DFT results

compound	symmetry	case	method	result
AsAuLa	#194	-	r2SCAN+D3(BJ)+SOC	DOS within ~0.4 eV of E_F 0.610 states/eV per atom
InBi	P4/nmm	(101) surface, 6.9 Å film	vdW-DF3-opt1	work function Φ 4.2 eV